formula & symmetry & system & functional & net magnetic moment μ [μ_B/atom] \\
\hline
TiWCN & P3m1 & -3% uniaxial strain along [0001] & rSCAN & 0.24 \\